First-principles data

Task: estimate the rev-vdW-DF2 result for In in place of one Si atom 1.4 Å below the Si-terminated MnP-type RhSi(011) surface (axes b < a < c, In relaxes off the site).
Answer: height of In relative to the top atomic plane of the clean surface 0.79 Å, In off-centering distance 2.16 Å, In–Rh NN distance 2.64 Å, In–Si NN distance 2.71 Å, q_Bader(In) 0.44 e and maximum displacement of the host atoms 0.95 Å

Task: estimate the HSE06-D3//r2SCAN+rVV10 result for H2O adsorbed on Si(100)-(2×1), with one Cl on each dimer atom (coverage 0.85 per nm², intact) (remark: not checked against measurements).
Answer: E_slab+ads − E_slab − E_ads,free -0.32 eV

Task: estimate the B2GP-PLYP-D3(BJ)//ωB97X-D3(BJ) result for the gas-phase dissociation MoCl3(NMe2) → MoCl2(NMe2) + Cl (remark: not checked against measurements).
Answer: BDE(0 K) 3.52 eV

Task: estimate the r2SCAN+rVV10 result for an antiparallel bilayer of H-MoTe2 with its upper layer shifted 1/6 of the cell's long diagonal from AbA AcA stacking (sites lettered from the bottom, anions in capitals, AbA BaB is at 1/3) (remark: not checked against measurements).
Answer: ΔE relative to AbA BaB stacking 60.81 meV per unit cell and interlayer separation measured between the facing planes of atoms 3.948 Å

Task: estimate the scalar-relativistic MP2 result for the H–Te pair (neutral atoms, isolated) (lowest-energy state found, classical scattering from the repulsive branch, as a function of c.m. collision energy) (remark: not checked against measurements).
Answer: σ_MT(E = 100 eV) 1.20 Å², σ_MT(E = 300 eV) 0.559 Å², σ_MT(E = 1000 eV) 0.207 Å² and σ_MT(E = 3000 eV) 0.0668 Å²

Q: What does BEEF-vdW on rescaled rev-vdW-DF2 geometries give for Sn in place of one Ru atom 4.3 Å below the Al-terminated RuAl(100) surface (remark: the same calculation in rev-vdW-DF2 missed its lab check on pure metals)?
A: The substitution energy referenced to solid α-Sn and solid Ru is 1.34 eV.

Q: What does PBE0-D3(BJ) give for gaseous LaCp2(NHMe)?
A: The d_min(La-C), central atom to ligand is 2.797 Å, the r_max(La–C), central atom to ligand is 2.826 Å, the La-L bond length (L bound through N) is 2.260 Å, the central La atomic charge from intrinsic atomic orbitals is 1.15 e and the atoms-in-molecules (AIM) charge of the central La atom is 1.93 e.

Q: What does HSE06-D3(BJ)//r2SCAN+rVV10 give for the reaction O-H* + ZrCp(NMe2)3 → O-Zr(C5H5)(NMe2)2* + HNMe2 (with further changes of bonds; ZrCp(NMe2)3 = (cyclopentadienyl)tris(dimethylamido)zirconium) on amorphous SiO₂ surface with an OH density of 4.1 nm⁻² (1.45 nm² periodic slab model) (remark: not checked against measurements; one patch of a glass that a learned potential made; other bonds change too; the slab has a lower form)?
A: The overall reaction energy, separated reactants to separated products is -2.28 eV.

Task: estimate the r2SCAN+rVV10 result for adsorbed NbCl₅ on a fluorinated monoclinic HfO₂ (-111) surface carrying 18.3 F atoms per nm² (molecular adsorption, coverage 0.76 nm⁻²) (remark: partly dissociated, with a bond stretched by over 18%; the surface is metastable, as it has a lower form; a bond of the surface opens).
Answer: adsorbate net charge from Bader analysis 0.17 e and vacuum-level change caused by the adsorbate -1.09 eV

Q: What does DFT-r2SCAN give for an O atom (bonded to 1 In and 2 Ga; 3.91 Å from the defect) at interstitial H (charge +1; as a hydroxyl; nearest metals Ga at 2.4 Å, Zn at 2.6 Å, In at 2.6 Å, Ga at 2.7 Å and Zn at 2.9 Å) in amorphous In-Ga-Zn-O (In:Ga:Zn = 1:3:2) (remark: not checked against measurements; a learned potential made the glass; without the cell's charged background, about 0.2 eV higher per unit of positive charge; with the core hole its sign may differ)?
A: The O 1s XPS binding energy shift (initial-state approximation) referenced to the mean of all O sites in the defect-free film is 0.32 eV and the initial-state O 1s core-level binding energy shift relative to the same atom in the defect-free structure is 0.05 eV.

Q: What does PBEsol on r2SCAN geometries give for Ta-site Cu at the energy barrier top for 1/2[1-11] shear on (110) in Ta (No. 229) (remark: not checked against measurements)?
A: The segregation energy at the site closest to the fault plane (negative = bound) is -0.093 eV.

Task: estimate the CCSD(T)//ωB97X-D3(BJ) result for the dipolar dissociation (DD) channel e⁻ + C₂F₃Br → Br⁻ + [C₂F₃]⁺ + e⁻ (gas phase) (parent molecule: bromotrifluoroethylene) (remark: not checked against measurements; a ground state's spin is unsure).
Answer: thermochemical threshold at 0 K 10.31 eV

Task: estimate the ωB97M-V//ωB97X-D3(BJ) result for the gas-phase ion-pair formation e⁻ + SiMe3(CF3) → SiMe3⁺ + CF3⁻ + e⁻ (remark: not checked against measurements).
Answer: thermochemical threshold at 0 K 8.36 eV

Q: What does RPBE//r2SCAN+rVV10 give for the reaction LaI2* + F* + HI(g) → LaI3* + HF(g) at a top La atom (originally bonded to 9 F) on LaF3(0001) (1.33 nm² cell) (remark: not checked against measurements)?
A: The ΔE_uptake of the ligand is 0.28 eV.

Q: What does r2SCAN ΔSCF give for an O atom (of a hydroxyl; neighbours Zn at 2.02 Å (which has 4 O), In at 2.16 Å (5 O), In at 2.34 Å (6 O); H at 1.010 Å; 1.01 Å from the defect) at interstitial H (charge +1; as a hydroxyl; nearest metals Zn at 2.4 Å, Zn at 2.6 Å, Zn at 2.6 Å, In at 2.7 Å and In at 2.8 Å) in amorphous InZnO_x (In/Zn = 1/2) (remark: a learned potential made the glass; without the cell's charged background, about 0.2 eV higher per unit of positive charge)?
A: The oxygen 1s core-level binding energy minus its mean value in the film without defects is 1.50 eV.

Task: estimate the r2SCAN+rVV10 result for the etch step PF3(g) → F (on 1 Ge) + PF2 (on 1 Ge) (PF3 breaking its P-F bond) on bare Ge(100), with buckled dimers (p(2×2)) (1.28 nm² cell) (remark: its k-points omit Γ, so the gap may be too wide).
Answer: pre-reaction highest occupied energy level of the slab with respect to vacuum -4.99 eV and position of the slab's lowest empty level prior to reaction, with the vacuum level set to zero -4.58 eV